## MoO3 in Pna2_1
DFT (r2SCAN) results
dominant Raman mode frequency: 859 cm^-1
percentage share of the strongest Raman line in the spectrum's area: 50
scattering efficiency of the strongest Raman line: 5200 ×10⁻⁹ per cm per sr
total Raman scattering efficiency S: 10000 ×10⁻⁹ per cm per sr
Tr(ε_∞)/3: 5.30
experimental value: MoO3 (Pnma): electronic permittivity = 5.7

## ordered Mg0.5Hg0.5Te in R3m, electron carriers
HSE06 + spin-orbit coupling results
Seebeck coefficient at 300 K and a carrier concentration of 1e+18 cm⁻³: -180 μV K⁻¹
Seebeck coefficient at 300 K and a carrier concentration of 1e+19 cm⁻³: -58 μV K⁻¹

## ordered In1.5Ga0.5F3 in Fmmm
HSE06 + spin-orbit coupling results
intrinsic electrical conductivity divided by the relaxation time at 900 K: 0.00021 ×10¹⁸ per Ω m s

## Mg2VSbO6 in R3
DFT (r2SCAN) results
constant-volume specific heat capacity at 298 K: 0.579 J/(g K)